DFT results

## 1,3-dimethylimidazol-2-ylidene adsorbed on bare W(110), molecular adsorption, coverage 0.88 nm⁻²
r²SCAN+rVV10 results
length of the shortest adsorbate-to-surface C-W bond: 2.11 angstrom
length of the shortest adsorbate-to-surface N-W bond: 2.10 angstrom
largest-magnitude change in C-C bond length on adsorption (signed): 0.109 angstrom
largest C-N bond length change upon adsorption: 0.105 angstrom